According to PBE0-D3(BJ)/SMD//B3LYP-D4, the aqueous cleavage of the Si-Si bond of SiF3-SiF3 (a cluster model of silicon) by HF (3 further explicit waters, etchant at 1 mol/L, associative path) (remark: this method missed its lab check; the change with temperature is unreliable; rough, as its top isn't a saddle) has a log10 of the Eyring rate per bond in s⁻¹ (80 °C, 1 mol/L of etchant) of 1.9.
According to r2SCAN + transition-state theory with r2SCAN vibrations, the W adatom on the Si-terminated (101) surface of C11b WSi2 (ideal bulk truncation, energetically most favorable termination) (remark: this method missed its lab check on pure metals' adatoms; uses lower magnetic states in which it wasn't relaxed; this ideal face wouldn't be stable in equilibrium) has a log10 of the defect's own diffusion coefficient in cm²/s at 300 °C (along [010]) of -10.9.
According to r2SCAN, an O atom (bonded to 4 In; 3.48 Å from the defect) at interstitial H (charge +1; as a hydroxyl; nearest metals In at 2.6 Å, In at 2.7 Å, In at 2.7 Å, In at 2.8 Å and In at 2.8 Å) in indium zinc oxide (amorphous, 5 In per 1 Zn) (remark: not checked against measurements; a learned potential made the glass; without the cell's charged background, about 0.2 eV higher per unit of positive charge; with the core hole its sign may differ) has an initial-state O 1s binding-energy shift (relative to its element's mean in the defect-free film) of 0.14 eV and an initial-state O 1s binding-energy shift (relative to the same atom without the defect) of 0.15 eV.
According to PBEsol on HSE06 geometries, P on Si's site next to Zr on Si's site in α-quartz SiO2 (space group P3221) (charge 0, spin 1/2, about C1 symmetry, nucleus: Si with 4 O at 1.61 to 1.63 Å, 3.02 Å from the atom with the most spin) (remark: this charge is never the stable one; the isotropic part lacks core polarization) has an isotropic ²⁹Si hyperfine coupling a of -34.5 MHz and an axial ²⁹Si hyperfine coupling b (A∥ = a + 2b) of -2.93 MHz.
According to G0W0 from r2SCAN + r2SCAN+rVV10 relaxation energies, nitrogen at an interstitial site in hexagonal MoTe2 (remark: a lower state may be missing; not converged with the cell's size; not checked against measurements) has a transition level above valence band (+1/0) of 0.49 eV.
According to DD-RSH-CAM, scandium replacing gallium in ordered Ga0.125Al0.875N (space group Cm) (chemically ordered alloy) has a highest stable charge of 1 e and a lowest stable charge of 0.00 e.
According to r2SCAN, Ni3Sn4 (space group C2/m) (isotypic with Ni3Sn4 (b < c < a, β = 105°), stretched along [100] with all other stresses free to relax) has a true tensile stress (at 1% tensile strain) of 1.46 GPa, a true tensile stress (at 2.5% tensile strain) of 3.51 GPa, a true tensile stress (at 5% tensile strain) of 6.67 GPa, a true tensile stress (at 7.5% tensile strain) of 9.34 GPa, a true tensile stress (at 10% tensile strain) of 11.3 GPa and a true tensile stress (at 12.5% tensile strain) of 12.3 GPa.
According to BEEF-vdW on rev-vdW-DF2 geometries, an ordered monolayer of the carboxylic acid C8H8O2 (R-COOH → RCOO* + ½ H2, R = benzyl) on bare (110)-oriented tantalum surface (5.21 molecules/nm², 2 per cell) (remark: not checked against measurements; a carboxylate has bent over, and binds through its carbon too) has a reaction energy per molecule (from the uncoated surface and the gas, negative if favourable) of -2.38 eV.
According to r2SCAN, technetium replacing silicon in β-Si3N4 (spin magnetic moments of 1 and 2 μB in charge states +2 and +1, respectively) (remark: one charge would lose its carrier to a band) has a mass-weighted displacement ΔQ between the charge states (+2/+1) of 1.43 amu^½ Å and a largest displacement of an atom between the charge states (+2/+1) of 0.11 Å.
According to HSE06 ΔSCF, an O atom (bonded to 3 Al at 1.81 to 1.98 Å; 4.8 Å from the defect's centre; 1.0 Å into the amorphous Al2O3 from the interface) at an O vacancy (charge 0; 2.0 Å into the amorphous Al2O3 from the interface) in a stack of a-Al2O3 on a-InGaZnO4 (remark: atoms' shifts narrowly missed their lab check; one small model of the interface; includes a wider rearrangement of the stack) has a core-level O 1s binding-energy shift (relative to the mean line inside the amorphous Al2O3 without the defect) of 0.61 eV.
At the r2SCAN with semicore states level, an O atom (bonded to 1 In, 1 Ga and 1 Zn at 1.82 to 2.09 Å) in amorphous indium gallium zinc oxide with an atomic ratio of In:Ga:Zn = 2:1:3 (quenched structure 7, no defects) (remark: such values missed their lab check; a learned potential made the glass) shows a quadrupole coupling C_Q of ¹⁷O of 4.83 MHz.
At the ωB97M-V/C-PCM//B3LYP-D4 level, the aqueous cleavage of the Si-Si bond of SiH(OSiH3)2-SiH3 (a cluster model of silicon's native oxide) by water (helped by NH3) (microsolvated by 3 extra waters, 1 mol/L etchant, associative route) (remark: this method missed its lab check; in ωB97M-V/SMD it lies below a neighboring minimum, so is no barrier from that side) shows a Gibbs energy of the third transition state relative to the separated reactants (H transfer, 25 °C) of 20.9 kJ/mol.
At the HSE06 level, an added P atom (bonded to 3 O at 1.59 to 1.64 Å; 4.3 Å into the amorphous SiO2 from the interface) at a Si dangling bond (backed by three O) with P in place of the Si (charge 0; 4.3 Å into the amorphous SiO2 from the interface) in a stack of SiO2 on Si0.75Ge0.25(110) strained to Si (remark: one small model of the interface) shows an intrinsic-atomic-orbital (IAO) charge of P (ground state) of 1.32 e.
At the rev-vdW-DF2 level, the reaction Al(C2H5)3* → Al(C2H5)2* + C2H5* on Al-terminated RuAl(100) precovered with 1.9 chd per nm² (1.61 nm² cell, chd: 1,3-cyclohexadiene) (remark: this method missed its lab check on clean surfaces' barriers; the barrier may be too high, as the path starts above the reactants' lowest state; the clean surface's cell may differ in width) shows an energy of the transition state less that on the clean surface, both relative to the gas of 0.20 eV.
According to RPBE, Pt diffusion along the [1-210] symmetric tilt boundary with a (10-11) boundary plane in hcp Ru (remark: the same calculation in r2SCAN missed its lab check) has an activation energy including any defect formation (along [1-210]) of 3.50 eV, an activation energy including any defect formation (along [10-1-2]) of 4.05 eV, an activation energy in the easiest direction minus the bulk's of -1.18 eV and an activation energy in the easiest direction minus the bulk's, plus the segregation energy of -1.24 eV.
According to r2SCAN, an O atom (bonded to 4 Zn; 3.03 Å from the defect) at an O vacancy (charge 0; the missing O was bonded to 4 Zn; nearest metals Zn at 1.6 Å, Zn at 1.7 Å, Zn at 1.8 Å, Zn at 1.8 Å and Ga at 3.5 Å) in amorphous In-Ga-Zn oxide (In:Ga:Zn = 1:1:4) (remark: not checked against measurements; a learned potential made the glass; with the core hole its sign may differ) has an initial-state O 1s binding-energy shift (relative to its element's mean in the defect-free film) of -0.46 eV and an initial-state O 1s binding-energy shift (relative to the same atom without the defect) of 0.05 eV.
According to LAK ΔSCF on r2SCAN geometries, a Ga atom (with a share of the trapped electrons; neighbours O at 1.84, 1.90 and 2.18 Å; H at 1.84 Å; nearest metal Ga at 2.38 Å; 1.49 Å from the defect) at an O vacancy holding one H (charge -1; as H on metal; the missing O was bonded to 2 Ga and 1 Zn; nearest metals Ga at 1.5 Å, Ga at 1.7 Å, Zn at 2.3 Å, Ga at 3.2 Å and Ga at 3.3 Å) in amorphous indium gallium zinc oxide with an atomic ratio of In:Ga:Zn = 1:3:2 (remark: not checked against measurements; a learned potential made the glass; metals trap two of the electrons, and in HSE06 such forms are almost never as stable as charge +1; without the cell's charged background, about 0.2 eV higher per unit of positive charge) has a core-level Ga 2p binding-energy shift (relative to its element's mean in the defect-free film) of -0.58 eV.
At the RPBE//r2SCAN+rVV10 level, the reaction N-H* + Si2Cl6 → N-Si(SiCl3)Cl2* + HCl (first ligand exchange; SiCl3 = trichlorosilyl) on NH2/H-terminated AlN(10-10) (one NH2 per surface Al, one H per surface N) (slab area 0.93 nm² per cell) (remark: not checked against measurements) shows an adsorption energy before reaction (negative if bound) of 0.61 eV, a reaction energy (from the separated reactants to the separated products) of 0.68 eV, a reaction energy (from the separated reactants to the separated products, at the best site found) of 0.63 eV, a reaction energy (from the separated reactants to the adsorbed products, before desorption) of -0.07 eV and a desorption energy of the gaseous product of 0.75 eV.
At the HSE06 ΔSCF on r2SCAN+rVV10 geometries level, a C atom (in C4F5; bonded to F and 2 C, and to Ga of the surface) of reacted hexafluorobutadiene (split into F (on Ga) and C4F5 (on Ga and O)) on clean β-Ga2O3(010) surface (coverage 0.73 × 10¹⁴ cm⁻²) (remark: its lab check passed, but had no case like this; the surface is metastable, as it has a lower form; other products may be lower) shows a core-level C 1s binding energy (from the vacuum level of the adsorbate-free surface, calibrated to one measured line) of 292.66 eV.
According to r2SCAN ΔSCF on r2SCAN+rVV10 geometries, an N atom (in C4H10N; bonded to 2 C, and to Ti of the surface) of the adsorbed product of the step Ta(NtBu)(NEt2)3 → Ta(NtBu)(NEt2)2* + NEt2* on bare TiN(100) surface (coverage 0.86 × 10¹⁴ cm⁻²) (remark: its lab check passed, but had no case like this; the product may have lower forms) has an initial-state part of the N 1s shift (relative to the substrate's own line) of -0.31 eV.
According to r2SCAN with semicore states, an O atom (bonded to 3 Ga at 1.84 to 1.95 Å) in amorphous In-Ga-Zn oxide (In:Ga:Zn = 2:3:1) (defect-free, quenched sample 6) (remark: such values missed their lab check; a learned potential made the glass) has a quadrupole coupling C_Q of ¹⁷O of 6.33 MHz.
According to rev-vdW-DF2, an ordered monolayer of the amine C8H19N (R-NH2 → RNH2*, R = octyl) on bare rutile SnO2(110) (2.33 molecules per nm², 1 per cell) (remark: not checked against measurements; sensitive to the slab's thickness) has a reaction energy per molecule (from the uncoated surface and the gas, negative if favourable) of -2.53 eV and a reaction energy per area (from the uncoated surface and the gas, negative if favourable) of -5.9 eV/nm².
At the r2SCAN + T-matrix and Boltzmann transport level, cerium replacing zinc in wurtzite ZnO (q = +2, n_def = 1 × 10²⁰ cm⁻³, no scattering by free carriers) (remark: this method missed its lab check on dopants that give free carriers; the defect's scattering is probably a little low; the longest shear waves are probably too slow) shows a mean phonon-defect scattering rate (0.5 THz) of 0.65 ns⁻¹ and a mean phonon-defect scattering rate (1 THz) of 12 ns⁻¹.
At the r2SCAN+rVV10//rev-vdW-DF2 level, the surface reaction CF3C(O)2CHC(CF3)O_ads → CHC(CF3)O_ads + CF3C(O)O_ads over Rh(100) (remark: not checked against measurements) shows a reaction energy (each species adsorbed separately) of -0.89 eV.